Simulation summary

HSE06 gives LaSiTe3 (space group R-3) a calculated least direct gap of 1.73 eV and a calculated band gap with spin-orbit coupling of 1.51 eV.